Computed values

Compound	Case	Functional	Remark	Result
W_Ga+H near the a-SiO<sub>2</sub>/a-InGaZnO<sub>4</sub> interface (model 2)	6.8 Å into the amorphous InGaZnO4 from interface 1	r2SCAN	one site in one model; includes a wider rearrangement of the stack; an unsure charge correction; not checked against measurements	E<sub>bind</sub> of H (isolated-atom reference, positive = stable against loss of the atom), E<sub>F</sub> at the amorphous InGaZnO<sub>4</sub> VBM 4.45 eV; detachment energy of hydrogen as a free atom when the Fermi level lies at midgap of amorphous InGaZnO<sub>4</sub> 3.69 eV; E<sub>b</sub>(H) at E<sub>F</sub> = E<sub>C</sub> of a-InGaZnO<sub>4</sub> (vs. free H atom, E<sub>b</sub> > 0 means bound) 2.94 eV
V_O–H complex near the a-HfO<sub>2</sub>/a-InGaZnO<sub>4</sub> interface	2.0 Å into the amorphous InGaZnO4 from interface 2	HISS	one site in one model; a nearby site is lower; a lower state of another sort isn't counted; a lower structure may be missing; the passivant doesn't stay bonded at the defect; includes a wider rearrangement of the stack; its depth differs with its charge; not checked against measurements	E<sub>bind</sub> of H (isolated-atom reference, positive = stable against loss of the atom), E<sub>F</sub> at the amorphous InGaZnO<sub>4</sub> VBM 5.88 eV; detachment energy of hydrogen as a free atom when the Fermi level lies at midgap of amorphous InGaZnO<sub>4</sub> 4.11 eV
Ca on Ga's site with added H near the interface of Si3N4 on the polar faces of GaN	3.0 Å into the GaN from interface 1, the Ga face, (0001), of GaN against Si3N4	r2SCAN	one site in one model; its depth differs with its charge; not checked against measurements	hydrogen binding energy referenced to the free atom (Fermi energy at the GaN valence-band maximum, positive if favourable) 4.76 eV; energy cost of removing the bound H as a free atom with E<sub>F</sub> at mid-gap of GaN 3.58 eV; E<sub>b</sub> vs. free H atom (E<sub>F</sub> = E<sub>c</sub> of GaN, > 0 if bound) 2.40 eV